DFT results

We ran r²SCAN linear response on BaMn2N2 in Pnma (transition: Néel) and found that its molecular-field Néel point from a linear-response calculation is 2236 K, its θCW (linear response) is -3603 K, its width of the magnon spectrum calculated by linear response is 310 meV and its spin-wave velocity (linear response) is 81.2 km/s.
When lithium iron nickel antimonide (LiFe2Ni3Sb3) in Imm2 (double counting: fixed, bands: r2scan, kelvin: 600) is calculated with r²SCAN+DMFT at 600 K with a fixed double counting, the magnetic-ion contribution to the states at the poorer edge of the DMFT gap (0 if there is no gap or a wide band sets it) is 0.00 % and the DMFT average long-lived local moment per Fe atom is 2.58 Bohr magnetons.
When Mo2AlFeNa2O10 in P1 is calculated with r²SCAN+U, the maximum atomic magnetic moment μ_max is 3.88 Bohr magnetons, the saturation magnetisation μ_0M_s is 0.00 T and the lowest energy among non-FM spin configurations, referenced to FM is -95 meV per magnetic atom.
We ran r2SCAN on MgZnBeO3 in Cc and found that its density ρ is 4.14 g/cc, its energy above the lowest-energy combination of other phases is 61 meV atom⁻¹ and its E_coh per atom is 5.05 eV per atom.
When Cu3MnO4 in Cc is calculated with r²SCAN+U, by a search for non-collinear orders, the net magnetisation with non-collinear spins allowed is 0.00 μB per formula unit.
When NiO2 in Pnnm is calculated with r²SCAN+U, the density ρ is 5.46 g/cc.
When Ge5RuO12 in Cmmm is calculated with r2SCAN, the elastic shear modulus is 144.9 GPa and the Young's modulus of elasticity is 365 GPa.
When Bi2CuO4 in P4/ncc is calculated with r²SCAN+U, the density ρ is 8.57 g/cc and the energy above the lowest-energy combination of other phases is -29 meV atom⁻¹. Measurements on it find a density of 8.64 g/cm³ (kusachiite, X-ray density).
When lanthanum aluminum selenide (La2AlSe5) in P2_1/m is calculated with r²SCAN+rVV10, the net spin moment is 0.00 Bohr magnetons per atom.
When titanium vanadium oxide (TiV2O6) in C2/m is calculated with r²SCAN+U, the density ρ is 3.89 g/cc and the energy above the lowest-energy combination of other phases is 15 meV atom⁻¹.
When lithium scandium telluride (LiScTe2) in P-3m1 is calculated with r²SCAN+rVV10, the reaction energy for loss of solid Te is 2.12 eV per Te atom and the first-step mass loss due to Te release is 12.5 %.
We ran r²SCAN+U+rVV10 on V3KSi6O17 in Cm and found that its net spin moment is 0.00 Bohr magnetons per atom.